crystal; case; functional; remark; result
C11b MoSi2(110) / 4 atomic planes of bcc Ta(110) / C11b MoSi2(110) junction; bottom layer first, near-coincidence cell with 3, 7 and 3 surface unit cells, strain no more than 2.1%, twist angles between neighbouring crystals' close-packed directions θ1 = 6°, θ2 = 6°; DFT-r2SCAN; "this method missed its lab check; an idealized interface"; work of adhesion of the interface between Ta and the upper MoSi₂ 4.42 J/m²
CsCl-type RuAl(110)–rock-salt TiN(111)–CsCl-type RuAl(110) trilayer with 7 atomic planes of N-terminated TiN; bottom layer first, near-coincidence cell with 6, 10 and 6 surface unit cells, strain no more than 1.6%, twist angles between neighbouring crystals' close-packed directions θ1 = 19°, θ2 = 19°; RPBE; "the same calculation in r2SCAN missed its lab check; an idealized interface"; work of adhesion at the upper TiN/RuAl interface 2.02 J/m²
coincidence interface of Cu(111) with bcc Ta(110); commensurate 14:10 supercell, rotated 10.2°, with Ta strained 3.1%/-2.7%; RPBE; "the same calculation in r2SCAN missed its lab check; an idealized interface"; adhesion work 2.77 J/m²
hcp Ru(0001) / Zr-terminated CrB-type ZrSi(010) junction; listed bottom to top, common cell with 15:7 surface unit cells, peak strain 2.1%, successive crystals' close-packed directions rotated 5°; RPBE; "the same calculation in r2SCAN missed its lab check; an idealized interface"; work of adhesion between bottom Ru and top ZrSi 3.00 J/m²
L12 Al3Sc(111) / C54 TiSi2(001) junction; listed from the bottom up, matched at 3:4 surface cells, strained by up to 2.7%, close-packed rows parallel, with a the shortest axis and c the longest; DFT-PBEsol; "the same calculation in r2SCAN missed its lab check; an idealized interface"; work of adhesion between Al₃Sc (bottom) and TiSi₂ (top) 2.76 J/m²
the bcc Mo(110) / Os2Al3-type Ru2Al3(110) junction; listed from the bottom up, matched at 13:3 surface cells, strained by up to 2.3%, each crystal's close-packed rows turned from the last one's by 1°; DFT-r2SCAN; "this method missed its lab check; an idealized interface"; work of adhesion between bottom Mo and top Ru₂Al₃ 4.16 J/m²
W-terminated WC-type WC(0001) / fcc Ir(111) junction; listed bottom to top, common cell with 12:13 surface unit cells, peak strain 1.5%, successive crystals' close-packed directions rotated 16°; DFT-PBEsol; "the same calculation in r2SCAN missed its lab check; an idealized interface"; work of adhesion (W_adh) between the lower WC slab and the upper iridium slab 6.07 J/m²
stack of hcp rhenium (0001) topped by hcp ruthenium (0001); bottom-to-top order, ≤1% strain, close-packed directions aligned; RPBE; "the same calculation in r2SCAN missed its lab check; an idealized interface"; work of adhesion between the lower Re and the upper Ru 5.12 J/m²
rock-salt TiN(001) / Al-terminated θ-CuAl2(110) junction; listed bottom to top, common cell with 12:5 surface unit cells, peak strain 2.2%, successive crystals' close-packed directions rotated 16°; DFT-PBEsol; "the same calculation in r2SCAN missed its lab check; an idealized interface; a lower structure may exist"; work of adhesion between TiN (bottom) and CuAl₂ (top) 1.29 J/m²
the bcc Mo(110) / Y-terminated CrB-type YSi(010) junction; listed from the bottom up, matched at 14:6 surface cells, strained by up to 1.2%, each crystal's close-packed rows turned from the last one's by 6°; RPBE; "the same calculation in r2SCAN missed its lab check; an idealized interface"; work of adhesion between bottom Mo and top YSi 1.81 J/m²
fcc Cu(001) / bcc W(001) junction; listed bottom to top, common cell with 8:5 surface unit cells, peak strain 0.5%, successive crystals' close-packed directions rotated 18°; RPBE; "the same calculation in r2SCAN missed its lab check; an idealized interface"; work of adhesion between the lower Cu and the upper W 2.88 J/m²
(111) fcc Cu/(0001) C40 NbSi₂ heterojunction; listed bottom to top, common cell with 4:1 surface unit cells, peak strain 2.7%, successive crystals' close-packed directions rotated 28°; DFT-PBEsol; "the same calculation in r2SCAN missed its lab check; an idealized interface"; work of adhesion between bottom Cu and top NbSi₂ 3.48 J/m²
C54 TiSi2(001) / rock-salt TiN(001) junction; stack given bottom-up, 7 surface cells matched to 15, strains of up to 1.5%, close-packed rows twisted 2° from one crystal to the next, shortest axis a, longest axis c; RPBE; "the same calculation in r2SCAN missed its lab check; an idealized interface; a lower structure may exist"; work of adhesion between TiSi₂ (bottom) and TiN (top) 0.93 J/m²
pair of (110)-oriented C11b MoSi₂ crystals joined through 3 atomic (111) planes of B1-structure TiN with N termination; bottom layer first, near-coincidence cell with 3, 7 and 3 surface unit cells, strain no more than 0.8%, twist angles between neighbouring crystals' close-packed directions θ1 = 19°, θ2 = 19°; DFT-r2SCAN; "this method missed its lab check; an idealized interface"; work of adhesion at the upper TiN/MoSi₂ interface 2.96 J/m²
hcp Ru(0001) / 4 atomic planes of bcc Ta(110) / fcc Rh(111) junction; bottom layer first, near-coincidence cell with 11, 9 and 11 surface unit cells, strain no more than 0.3%, twist angles between neighbouring crystals' close-packed directions θ1 = 5°, θ2 = 5°; RPBE; "the same calculation in r2SCAN missed its lab check; an idealized interface"; "work of adhesion (between the lower Ru and the Ta) 4.60 J/m²; Ta/upper Rh interface work of adhesion 4.79 J/m²"
the hcp Ru(0001) / 7 atomic planes of Ti-terminated rock-salt TiN(111) / hcp Ru(0001) junction; listed from the bottom up, matched at 9:7:9 surface cells, strained by up to 1.6%, each crystal's close-packed rows turned from the last one's by 19° then 19°; DFT-PBEsol; "the same calculation in r2SCAN missed its lab check; an idealized interface"; thermodynamic work of adhesion, upper ruthenium on TiN 5.26 J/m²
the L12 Al3Sc(111) / MnP-type NiSi(010) junction; listed from the bottom up, strained by up to 1.9%, each crystal's close-packed rows turned from the last one's by 14°; DFT-r2SCAN; "this method missed its lab check; an idealized interface"; work of adhesion between Al₃Sc (bottom) and NiSi (top) 2.67 J/m²
coherent interface of Al(111) with Ti-terminated TiN(111); near-coincidence 1:1 cell, rotated through 0°, TiN layer under -5.6% and -5.6% in-plane strain; DFT-r2SCAN; "this method missed its lab check; an idealized interface; the partner is strained, as a thick film wouldn't be"; adhesion work 4.18 J/m²
MnP-type PtSi(010)–rock-salt TiN(111)–MnP-type PtSi(010) trilayer with 7 atomic planes of N-terminated TiN; bottom layer first, near-coincidence cell with 3, 13 and 3 surface unit cells, strain no more than 2.8%, twist angles between neighbouring crystals' close-packed directions θ1 = 1°, θ2 = 1°; DFT-r2SCAN; "this method missed its lab check; an idealized interface; a lower structure may exist"; work of adhesion at the upper TiN/PtSi interface 2.20 J/m²
fcc Cu(111) / Ta-terminated CuAl2-type Ta2Si(110) junction; listed bottom to top, common cell with 4:1 surface unit cells, peak strain 0.2%, successive crystals' close-packed directions rotated 29°; DFT-PBEsol; "the same calculation in r2SCAN missed its lab check; an idealized interface; a lower structure may exist"; work of adhesion between bottom Cu and top Ta₂Si 2.96 J/m²
interface between bcc Mo(110) and C40-type NbSi₂(0001); listed bottom to top, common cell with 11:4 surface unit cells, peak strain 2.4%, successive crystals' close-packed directions rotated 11°; DFT-PBEsol; "the same calculation in r2SCAN missed its lab check; an idealized interface"; work of adhesion between bottom Mo and top NbSi₂ 4.49 J/m²
(111) fcc Cu / (110) C11b WSi₂ heterojunction; bottom-up, matched 3:1 in-plane cells, ≤ 1.9% lattice strain, aligned close-packed directions; DFT-PBEsol; "the same calculation in r2SCAN missed its lab check; an idealized interface"; work of adhesion between bottom Cu and top WSi₂ 3.28 J/m²
stack of hcp titanium (0001) topped by hcp ruthenium (0001); lowest-energy of 3 small configurations, bottom to top, 13:16 surface-cell matching, strain up to 1.1%, close-packed rows rotated 14° between crystals, ~50% of atoms randomly swapped between the two interface planes; DFT-PBEsol; "the same calculation in r2SCAN missed its lab check; the mixing is imposed, and needn't be stable"; work of adhesion Wad of the Ti (lower)/Ru (upper) interface, including the energy of unmixing 6.09 J/m²
rock-salt TiN(001) / bcc W(110) junction; listed bottom to top, common cell with 12:15 surface unit cells, peak strain 1.7%, successive crystals' close-packed directions rotated 8°; DFT-r2SCAN; "this method missed its lab check; an idealized interface"; work of adhesion (W_adh) between the lower TiN slab and the upper tungsten slab 2.36 J/m²